First-principles data

| crystal | space group | system | functional | tensile surface stress averaged over directions [N/m] |
|---|---|---|---|---|
| Ga2VO4(011) surface | No. 74 | terminated by a half layer of Ga over Ga and O | r²SCAN | -0.6 |
| Sc6Ni5(001) surface | No. 71 | terminated by a half layer of Sc2Ni over Sc2Ni and Ni | r²SCAN | 1.6 |
| ordered CuIn0.5Ga0.5Se2(001) surface | No. 121 | terminated by a half layer of Cu over 2 Se | r²SCAN | 0.1 |
| Bi(TeO3)I | P21/c | (110) surface, ending in O over O (out of TeO2), Te, TeO (out of TeO2) and O | r2SCAN+rVV10 | 0.0 |
| Y2PdAu(001) surface | No. 11 | terminated by Y over Au | r²SCAN | 1.3 |
| RhBe | Pm-3m | (110) surface, ending in RhBe over RhBe | r²SCAN | 2.6 |
| BaAg(001) surface | No. 62 | terminated by Ag over Ba | r²SCAN | 0.3 |
| InGa2Cl7(100) surface | No. 33 | terminated by Cl over Cl, Cl and InGa | r2SCAN+rVV10 | -0.1 |